Calculated properties

As$_2$Ca$_4$Cs$_2$Si (space group I4/mmm, No. 139) by DFT-r2SCAN -> shear modulus μ 15 GPa, Young's modulus E 38 GPa
MnNbSb (space group P4/nmm, No. 129) by DFT-r2SCAN -> shear modulus μ 30 GPa, Young's modulus E 81.4 GPa
Fe$_3$SiTi$_2$ (space group Immm, No. 71) by r2SCAN+rVV10 -> shear modulus μ 157 GPa, Young's modulus E 386 GPa
B$_2$F$_{14}$NiZn$_2$ (space group P$\bar{3}$, No. 147) by r2SCAN+rVV10 -> shear modulus μ 24 GPa, Young's modulus E 56 GPa